First-principles data

Formula; Case; Functional; Remark; log10 of the backward rate constant (s⁻¹) at 250 °C
clean ruthenium (0001) surface; "reaction Mo(cht)(CO)3 → C10H7MoO3* + H* (by C-H scission; Mo(cht)(CO)3 = tricarbonyl(cycloheptatriene)molybdenum), 1.01 nm² slab cell, gas phase at 10 Pa"; transition-state theory on rev-vdW-DF2//r²SCAN+rVV10; "this method missed its lab check on sticking probabilities; other bonds change too"; 5.9